At the r2SCAN+rVV10 level, a single P adatom on bare InP(110) (remark: this method missed its lab check on barriers) shows a ΔE_hop, easy direction of 0.639 eV and an adatom migration barrier for hopping in the second most favourable direction of 0.934 eV.

According to transition-state theory on rev-vdW-DF2//r2SCAN+rVV10, the reaction O-H* + Mo(NMe2)4 → O-Mo(NMe2)3* + HNMe2 (Mo(NMe2)4 = tetrakis(dimethylamido)molybdenum) at a full inhibitor layer of acetic acid (bound by AcOH + OH* → C2H3O2* + H2O; 3.4 per nm²), less one molecule per cell, on amorphous SiO₂ with 4.1 OH/nm² (in-plane cell area 1.45 nm², pressure of the gas 10 Pa) (remark: not checked against measurements; from a constrained structure, not a true saddle; one patch of a glass that a learned potential made; the slab has a lower form; with estimated vibrations) has a log10 of the net turnover frequency in s⁻¹ at 150 °C, neglecting competing reactions of -0.2, a log10 of the net turnover frequency in s⁻¹ at 250 °C, neglecting competing reactions of -1.1 and a log10 of the net turnover frequency in s⁻¹ at 350 °C, neglecting competing reactions of -1.7.

According to LAK + Boltzmann transport with a constant mean free path, YPdZn [#62] (r2SCAN-optimized geometry with lattice parameters b < a < c) (remark: the same calculation in r2SCAN missed its lab check; so anisotropic that a polycrystal's value can lie far from the mean) has an ordinary low-field Hall coefficient RH for B ∥ a at 295 K (negative for electrons) of 2.10 ×10⁻¹⁰ m³/C, a low-field Hall coefficient R0 for H ∥ b at T = 295 K of 1.80 ×10⁻¹⁰ m³/C, an ordinary Hall coefficient R0 in the low-field limit (T = 295 K, H ∥ c, negative for electrons) of 2.71 ×10⁻¹⁰ m³/C and a direction-averaged ordinary low-field Hall coefficient RH at 295 K (negative for electrons) of 2.21 ×10⁻¹⁰ m³/C.

At the transition-state theory on rev-vdW-DF2//r2SCAN+rVV10 level, the reaction MoO2Cl2 → MoO2Cl* + Cl* (dissociative adsorption) on bare amorphous InGaZnO4 (1.16 nm² cell) (remark: r2SCAN+rVV10 missed its lab check on barriers; one patch of a glass that a learned potential made) shows a decadic logarithm of the unimolecular rate constant (s⁻¹) for reaction of the adsorbed complex at 100 °C of 3.6, a decadic logarithm of the unimolecular rate constant (s⁻¹) for reaction of the adsorbed complex at 200 °C of 5.6, a decadic logarithm of the unimolecular rate constant (s⁻¹) for reaction of the adsorbed complex at 300 °C of 7.0 and a decadic logarithm of the unimolecular rate constant (s⁻¹) for reaction of the adsorbed complex at 400 °C of 7.9.

At the RPBE//r2SCAN+rVV10 level, the reaction Sn* + 4 F* + TMEDA(g) → Sn vacancy + SnF4(TMEDA)(g) (TMEDA = tetramethylethylenediamine) at a top Sn atom (originally bonded to 6 F) on SnF4(001) (1.65 nm² cell) (remark: not checked against measurements) shows an overall reaction energy per removed atom of 0.02 eV.

According to r2SCAN with HSE06 band edges, Br substituting for Ge in zinc-blende GeSi (under the most favourable growth conditions for the dopant, Δμ_Br = -1.15 eV and Δμ_Ge = 0 eV relative to the elemental phases) (remark: not checked against measurements) has a formation energy (charge +2, Fermi level at VBM) of 3.79 eV and a formation energy (charge -3, Fermi level at VBM) of 8.49 eV.

At the rev-vdW-DF2 level, adsorbed cyclo-C(CHC)CH(O)CHCHCHCH on the (101̄5) surface of ruthenium (remark: this method missed its lab check) shows a reaction energy to form it from the gases CH₄, H₂O and H₂ of 6.16 eV.

At the r2SCAN+rVV10 level, the reaction HfCp2Cl2 → Hf(C5H5)2Cl* + Cl* (HfCp2Cl2 = dichlorobis(cyclopentadienyl)hafnium) at a full inhibitor layer of acetylacetone (enol) (bound by Hacac → C5H7O2* + ½ H2; 2.7 per nm²), less one molecule per cell, on bare Cu(111) (1.48 nm² cell) (remark: not checked against measurements; a lower path may exist; the inhibitors move aside, over an unknown barrier) shows an apparent barrier (transition state vs. separated reactants) of -0.46 eV, a surface reaction barrier starting from the adsorbed state of 0.57 eV and an inhibitor-induced shift in transition-state energy (inhibited minus uninhibited surface, each at its best site) of 0.25 eV.

According to HSE06, a vacancy–H defect pair (v_N–Hᵢ) in β-trisilicon tetranitride (charge +1, spin 1/2, on the N site with 3 Si at a mean 1.73 Å, about Cs symmetry, nucleus: Si with 3 N at 1.71 to 1.73 Å, with the most spin) (remark: this charge is never the stable one) has a net unpaired spin inside the atomic Voronoi polyhedron of 0.211 electrons, an atomic s spin population ρs (PAW sphere) of 0.036 electrons, a p-orbital spin population in the atom's PAW sphere of 0.071 electrons and a d-projected spin magnetization within the atom's PAW sphere of 0.012 electrons.

At the r2SCAN with a full core hole level, an O atom (neighbours In at 2.06 Å (which has 6 O), In at 2.07 Å (5 O), In at 2.08 Å (5 O)) in amorphous In-Ga-Zn oxide (In:Ga:Zn = 5:1:3) (defect-free, quenched sample 3, 1 eV broadening, energy scale calibrated to ZnO's measured peak) (remark: such values missed their lab check; a learned potential made the glass) shows an oxygen K-edge XAS onset (0.25 Mb cross-section threshold) of 531.59 eV, an E_centroid (O K-edge XAS, 528–548 eV) of 538.14 eV, an E_peak (O K-edge XAS, peak 1 of 3) of 533.2 eV, a position of the 2nd of 3 oxygen K-edge absorption peaks of 535.4 eV and an energy of the 3rd of 3 absorption maxima at the oxygen K edge of 539.7 eV.

According to ωB97M-V/SMD//B3LYP-D4, the first intermediate in the aqueous oxidation of the Si-P bond of SiH2(OH)-PH2 (a cluster model of phosphorus-doped silicon) by H2O2 (3 further explicit waters, etchant at 1 mol/L, multistep oxidation; at this point: adduct) has a bond order (Wiberg) of the Si–P linkage to the departing fragment of 0.86, an intrinsic atomic orbital partial charge on the central silicon atom of 1.03 e and a leaving-phosphorus IAO charge of -0.22 e.

According to rev-vdW-DF2, *CHCC + *O → *CCC + *OH on Mo(111) (remark: not checked against measurements) has a reaction energy E_rxn, non-interacting separate adsorbates of 1.20 eV.

According to HSE06+rVV10 on r2SCAN+rVV10 geometries, single Pb atom on bicrystalline freestanding monolayer h-BN, 21.8° tilt boundary, 5-7 ring structure with B-B bonds (remark: not checked against measurements; assumes that the spin changes freely) has an Ea for penetration of the sheet from above, from the landing site of 7.47 eV and an energy barrier for penetration through the sheet from below, measured from the landing site of 7.47 eV.

According to r2SCAN+rVV10, monoclinic (P21/c) HfO2 with Y on 12.5% of the cation sites and compensating vacancies on 3.12% of the O sites (clamped to the polar phase's (001) plane at 0% biaxial strain, in its own lowest orientation, one quasi-random Hf28Y4O62 cell) (remark: not checked against measurements) has a short lattice constant of the pseudocubic cell of 5.057 Å, a pseudocubic lattice parameter bpc, with apc ≤ bpc ≤ cpc of 5.244 Å and a long-axis lattice parameter of the pseudocubic cell of 5.293 Å.

At the r2SCAN level, N at an interstitial site in monoclinic hafnium(IV) oxide (charge +3, atom: N with 2 O at 1.28 to 1.29 Å and 3 Hf at 2.45 to 2.95 Å, part of the defect) shows a net Bader charge on N in the ground state of 0.54 e.

According to PBE0-D3(BJ)//ωB97X-D3(BJ), the gas-phase dissociative electron attachment e⁻ + RhCp(CO)2 → RhCp(CO)⁻ + CO (remark: not checked against measurements) has a thermochemical threshold at 0 K of 0.94 eV.

At the HSE06 on r2SCAN+rVV10 geometries level, wurtzite AlN with a pair of Sc atoms on Al sites at the 180° domain wall on (101̄0) (zigzag inversion domain boundary (IDB*), charge state q = 0, defect at fractional coordinates (0.333, 0.667, 0) and (0.333, -0.333, 0) of the non-polar parent cell, one defect per 93 Å² of wall, planar wall motion) (remark: not checked against measurements) shows a domain-wall step barrier through the defect, easier direction of 2.959 eV, an activation energy of the single wall step that crosses the defect, taken in the harder direction of 3.149 eV, an Ea for domain-wall motion past the defect (overall, easy direction) of 3.178 eV, an overall migration barrier of the domain wall past the defect in the harder direction of 3.206 eV and an activation energy for motion of an equal area of pristine domain wall of 3.071 eV.

According to B2GP-PLYP-D3(BJ)//ωB97X-D3(BJ), the gas-phase ion-pair formation e⁻ + Mo(MeCp)(CO)(NO) → Mo(MeCp)(NO)⁻ + CO⁺ + e⁻ (remark: not checked against measurements; the double hybrid and the other functionals disagree; spin-contaminated) has a thermochemical threshold at 0 K of 15.84 eV.

At the B2GP-PLYP-D3(BJ)//ωB97X-D3(BJ) level, the gas-phase dissociative electron attachment e⁻ + InMe2(OtBu) → InMe(OtBu)⁻ + CH3 (remark: not checked against measurements) shows a thermochemical threshold at 0 K of 0.80 eV.

According to r2SCAN+rVV10//rev-vdW-DF2, CNH* → CN* + H* on the Al-terminated RuAl(100) surface (remark: not checked against measurements) has a reaction energy E_rxn, non-interacting separate adsorbates of -0.14 eV.

At the r2SCAN level, a N–vacancy defect pair (N_As–v_As) in zinc-blende gallium monoarsenide [#216] (at the energy minimum of the migration path) (remark: a rival form or path lies close; this method missed its lab check) shows a lowest of the three principal elastic dipole components, charge +1, Fermi level pinned to the VBM (positive = lattice dilation) of -24.0 eV, an intermediate principal component of the defect elastic dipole in charge state +1, Fermi energy at the valence-band maximum, positive for a defect that expands the host of -14.6 eV and a P1 in the +1 charge state for EF = Ev (elastic dipole principal values ordered P1 ≥ P2 ≥ P3, positive for dilatation of the crystal) of -9.3 eV.

At the DD-PBE0 level, the nitrogen-on-oxygen substitutional defect in amorphous indium-gallium-zinc oxide (In:Ga:Zn molar ratio of 5:1:6) (O site originally coordinated by Ga (1.84 Å) and two In (2.06 and 2.16 Å)) (remark: a learned potential made the glass; not checked against measurements, and a related check on crystals missed; one site in one model) shows an O vacancy filling energy relative to ½N₂ (q = 0 empty, q = -1 filled, EF at the CBM, negative if exothermic) of 1.00 eV and an O vacancy filling energy relative to ½N₂ (q = +2 empty, q = -1 filled, EF at the CBM, negative if exothermic) of -0.37 eV.

According to r2SCAN+rVV10, a (101̄0) slab in vacuum with 6 cation layers cleaved from bulk wurtzite ZnO (space group P6_3mc) (2×1 supercell, 1 × (O adsorbed as peroxide) per 34 Å² cell on each surface) (remark: not checked against measurements) has an average surface M–O_3c bond length of 1.87 Å, a mean QTAIM charge of surface O with 3 nearest-neighbour cations of -1.20 e, an average surface M–O_4c bond length of 1.96 Å, a mean QTAIM charge of surface O with 4 nearest-neighbour cations of -1.26 e, a mean bond length of peroxide O bound to 1 cation (at the surface) of 1.88 Å and a mean Bader charge of peroxide O bound to 1 cation (at the surface) of -0.57 e.

At the ωB97M-V//PBE0-D3(BJ) level, the gas-phase reaction Cd(OtBu)2 → Cd(OtBu) + OtBu (remark: not checked against measurements) shows a bond dissociation enthalpy at 298 K of 294.8 kJ mol⁻¹, a reaction free energy at 298 K and 1 bar of 240 kJ mol⁻¹, a reaction free energy at 500 K and 1 bar of 199 kJ mol⁻¹ and a reaction free energy at 700 K and 1 bar of 159 kJ mol⁻¹.

At the optB86b-vdW on r2SCAN geometries level, vacancy-mediated migration of Pd in nickel monoaluminide [#221] (Al-site substitutional–vacancy pair, vacancy also on the Al site) (remark: not checked against measurements; an upper bound; activation energies built on it missed their lab check) shows a 3D migration barrier of 2.12 eV and a peak energy of the highest impurity–vacancy exchange step, measured from the most strongly bound impurity–vacancy pair of 1.01 eV.

At the r2SCAN+rVV10 level, a wurtzite-phase Al₀.₆₇Sc₀.₃₃N(0001) layer between two platinum (111) contacts held at the same potential (8 cation planes thick, ordered alloy with zigzag chains of the rarer cation, fcc Pt strained to fit the film, abrupt single-domain model, with 1/3 N removed and 1/3 O added for each outermost cation at its top interface, polarized away from the top interface, at the interface that the polarization points toward) (remark: not checked against measurements) shows an interlayer spacing between the last cation layer of the film and the first electrode layer of 2.42 Å, a Δz_buckling (first electrode layer) of 0.09 Å, a net Bader charge on the half of the electrode adjacent to the interface of -5.25 e/nm², a mean Bader charge q_Bader of the film's outermost N of -2.18 e and a maximum N–cation rumpling at the film's termination (positive for N outward) of -0.47 Å.

At the ωB97X-D3(BJ) level, gaseous NiPr (name: isopropylnitrene) shows a C-H bond length (min.) of 1.091 Å, a longest C–H bond distance of 1.104 Å, a d(C–C) of 1.537 Å and a C–N bond length of 1.419 Å.

At the r2SCAN level, an unsupported (111) film with a thickness of 3.07 nm, made of scandium trialuminide [#221] (13-atomic-layer-thick film) (remark: not checked against measurements) shows an energy per atom relative to the bulk crystal at 0 K of 0.093 eV/atom and an excess energy per unit nominal surface area at 0 K of 1.34 J/m2.

At the HSE06 on r2SCAN+rVV10 geometries level, a freestanding Hf₀.₅Zr₀.₅O₂ membrane with (011) faces and 8 cation layers, derived from the polar oIII polymorph (Pca2_1) (polarization along c, alternating Hf and Zr planes, 1 F⁻ adsorbed on the positive surface and as many H⁺ on the negative surface per 37 Å² cell) (remark: not checked against measurements; sensitive to the arrangement of H; the k-mesh can miss a band edge) shows an electron affinity of the P+ face measured from the bulk EC of 3.75 eV and a χ (bulk CBM, P⁻ surface) of 1.08 eV.

At the r2SCAN-D4//ωB97X-D3(BJ) level, gaseous RhBr (name: rhodium monobromide) (remark: not checked against measurements; includes a large, rough spin-orbit shift) shows a VIE of 8.59 eV and an adiabatic ionization energy of 8.55 eV.

According to LDA, wurtzite Al0.83Sc0.17N with Lu on 8.33% of the cation sites (stress-free, one quasi-random Al36Sc8Lu4N48 cell, uniform polarization reversal through the layered hexagonal structure) (remark: the same calculation in r2SCAN+rVV10 missed its lab check; real films switch at far lower fields) has a forward-switching intrinsic Ec, from the steepest gradient of the energy–polarization path of 14.8 MV/cm and an ideal coercive field from the steepest point of the switching energy profile, backward of 14.5 MV/cm.

According to r2SCAN-D4//ωB97X-D3(BJ), the gas-phase ion-pair formation e⁻ + SnMe2Br2 → SnMe2Br⁺ + Br⁻ + e⁻ (remark: not checked against measurements) has a thermochemical threshold at 0 K of 7.10 eV.